crystal  space group  theory  result
La4Sb3Te  I4/mmm  r2SCAN+rVV10  absorption of a small sphere in water (400 to 700 nm) 11 μm²/μm³; absorption of a small sphere in water (700 to 1350 nm) 3.2 μm²/μm³
hexagonal B3 Ba3 F5 O9 Sr4  No. 186  r2SCAN meta-GGA  elastic constant (C11) 118 GPa; elastic constant (C12) 49.7 GPa; elastic constant (C13) 50.8 GPa; elastic constant (C33) 143 GPa; elastic constant (C44) 43.0 GPa